Simulation summary

Calculations on gaseous TiCl2(OMe)2 (name: dichlorodimethoxotitanium) with binary-encounter-Bethe (BEB) theory on Hartree-Fock orbitals with an ωB97M-V threshold (remark: not checked against measurements; Hartree-Fock's electronic state may differ from DFT's) yield a Maxwellian electron-impact ionization rate coefficient at Te = 2 eV of 2.1e-16 m³/s, a Maxwellian electron-impact ionization rate coefficient at Te = 3 eV of 2.2e-15 m³/s, a Maxwellian electron-impact ionization rate coefficient at Te = 5 eV of 1.8e-14 m³/s and a Maxwellian electron-impact ionization rate coefficient at Te = 10 eV of 1e-13 m³/s.